Simulation summary

* bare Mo(110) surface, surface Mo atom (bonded to 10 Mo, and to 2 C of the adsorbate; 0.1 Å above the adsorbate-free surface's top heavy atom) beside intact adsorbed PhSH, surface coverage 0.89 nm⁻²: RPBE ΔSCF on r2SCAN+rVV10 geometries (remark: its lab check passed, but had no case like this; at best metastable, as a reacted form is lower) Mo 3d5/2 BE (vs. EF, one-point calibration to experiment) 227.74 eV, Mo 3d5/2 binding energy shift relative to the substrate peak -0.15 eV
* hydroxylated monoclinic HfO2(-111), with 2.3 terminal OH and 2.3 bridging OH per nm², Mo atom (in ClMoO2; bonded to 2 O and Cl, and to 2 O of the surface) of the adsorbed product of the step O-H* + MoO2Cl2 → O-MoO2Cl* + HCl, coverage 0.76 per nm²: r2SCAN ΔSCF on r2SCAN+rVV10 geometries (remark: its lab check passed, but had no case like this; its calibration, in a metal, may not carry over; the product may have lower forms; less sure, as electrons probably drifted into a level that the hole pulls down; functionals disagree widely; less sure for a transition metal in a compound) molybdenum 3d5/2 ionisation energy referred to the adsorbate-free surface's vacuum level after calibration against a single measured line 237.81 eV
* bare Cu(111), Mo atom (bonded to 5 Cl, and to 3 Cu of the surface) of intact adsorbed MoCl5, coverage 1.14 per nm²: PBEsol ΔSCF on r2SCAN+rVV10 geometries (remark: its lab check passed, but had no case like this; its calibration, in a metal, may not carry over; about the mean of a spin-split line; may include a change of magnetic state; less sure for a transition metal in a compound) Mo 3d5/2 BE (vs. EF, one-point calibration to experiment) 228.41 eV
* silanol-terminated SiO2 (α-cristobalite, (101) face) with 4.9 single ≡Si–OH sites per nm², Mo atom (in ClMoO2; bonded to 2 O and Cl, and to O of the surface) of the adsorbed product of the step O-SiMe3* + MoO2Cl2 → O-MoO2Cl* + SiMe3Cl (earlier: SiMe3(NMe2) binds at O-H and loses NMe2 as HNMe2), surface coverage 0.61 nm⁻²: PBEsol ΔSCF on r2SCAN+rVV10 geometries (remark: its lab check passed, but had no case like this; its calibration, in a metal, may not carry over; the product may have lower forms; less sure, as electrons probably drifted into a level that the hole pulls down; functionals disagree widely; less sure for a transition metal in a compound) molybdenum 3d5/2 ionisation energy referred to the adsorbate-free surface's vacuum level after calibration against a single measured line 238.35 eV
* bare W(110), Mo atom (in F4Mo; bonded to 4 F, and to W of the surface) of reacted MoF6 (split into F4Mo (on W) and 2 × F (on W)), coverage 0.88 per nm²: r2SCAN ΔSCF on r2SCAN+rVV10 geometries (remark: its lab check passed, but had no case like this; its calibration, in a metal, may not carry over; other products may be lower; less sure for a transition metal in a compound) Mo 3d5/2 BE (vs. EF, one-point calibration to experiment) 228.73 eV
* sandwich of m-phase HfO2(010) between molybdenum (110) slabs (oxygen content raised by 5.6 atoms per nm²), Mo atom (bonded to 1 O at 2.00 Å and 10 Mo at 2.57 to 3.18 Å; in the electrode's outer plane) in a stack: PBEsol ΔSCF on r2SCAN geometries (remark: atoms' shifts narrowly missed their lab check; one small model of the interface) Mo 3d5/2 BE (vs. EF, calibrated to one measured line) 228.03 eV, Mo 3d chemical shift from the mean binding energy in the electrode interior -0.16 eV, ΔEB(Mo 3d, initial state) relative to the electrode interior mean -0.04 eV, final-state contribution to the Mo 3d core-level shift relative to the mean line inside the electrode -0.12 eV
* Mo(110)/a-Al2O3/Mo(110) stack with 6.2 extra O atoms per nm², Mo atom (bonded to 9 Mo at 2.59 to 3.14 Å; in the electrode's outer plane) in a stack: PBEsol ΔSCF on r2SCAN geometries (remark: atoms' shifts narrowly missed their lab check; one small model of the interface; the stack has a lower, rebuilt form) Mo 3d5/2 BE (vs. EF, calibrated to one measured line) 227.89 eV, Mo 3d chemical shift from the mean binding energy in the electrode interior -0.24 eV, ΔEB(Mo 3d, initial state) relative to the electrode interior mean -0.12 eV, final-state contribution to the Mo 3d core-level shift relative to the mean line inside the electrode -0.12 eV